| crystal | method | remark | harmonic ΔG_ads at 200 °C, 10 Pa [eV] | harmonic ΔG_ads at 300 °C, 10 Pa [eV] | harmonic ΔG_ads at 400 °C, 10 Pa [eV] |
|---|---|---|---|---|---|
| AlI3/D0_23-ZrAl3(110) (Al-terminated) | optB88-vdW//rev-vdW-DF2 | the same calculation in rev-vdW-DF2 missed its lab check on binding energies; some starts fell apart, so it may be short-lived | -1.17 | -0.90 | -0.64 |
| CH3CCH on the Al/Ru-terminated (110) surface of RuAl | rev-vdW-DF2 | this method missed its lab check on binding energies | -1.72 | -1.45 | -1.18 |